Simulation summary

Cu2SnBi in #187 was studied in MS2 (remark: doubtful), where its ⟨vF⟩ equals 8.481 10⁵ m/s.
Within DFT-PBE, L11 CuNi is found to have a ⟨vF⟩ of 3.479 10⁵ m/s.
Within DFT-PBE, GdYSb2 in #166 is found to have a ⟨vF⟩ of 5.345 10⁵ m/s and a maximum atom-resolved spin moment of 6.951 Bohr magnetons.
moncheite (PtTe2) was studied in DFT-PBE (remark: doubtful), where its ⟨vF⟩ equals 5.348 10⁵ m/s.
Within DFT-PBEsol, AgInS2 in #156 (remark: doubtful) is found to have a ⟨vF⟩ of 2.339 10⁵ m/s.
Sn2CGe in #160 was studied in DFT (LDA) (remark: doubtful), where its ⟨vF⟩ equals 4.614 10⁵ m/s.
Cu3Ni in #221 was studied in DFT-PBEsol (remark: doubtful), where its ⟨vF⟩ equals 4.913 10⁵ m/s.
Au3Cu in #221 was studied in PBE+D3 (remark: doubtful), where its ⟨vF⟩ equals 8.342 10⁵ m/s.
Within DFT-PBE, CrB-type CaSi in #63 (remark: doubtful) is found to have a ⟨vF⟩ of 3.486 10⁵ m/s.